First-principles data

## Co2Ag2Rh3 (Cm)
HSE06 hybrid DFT results
remark: doubtful: the cell isn't fully relaxed
atomic volume: 15 Å^3/atom

## Ba₂PbTe₃ (P3̄m1)
DFT (PBEsol) results
atomic volume: 39 Å^3/atom